DFT results

1. ZrSn3S6Te2 (space group Cm), P replacing S (P_S) (site 2 of 4), 1 in 12: LDA electronic DOS in a window of about ±0.4 eV centered on the Fermi energy 0.259 states/eV per atom